How well do first-principles methods describe half-Heusler VNiSb?

Lattice constant a
- experiment: 5.78 Å (half-Heusler)
- calculated, DFT-PBEsol: 5.816 Å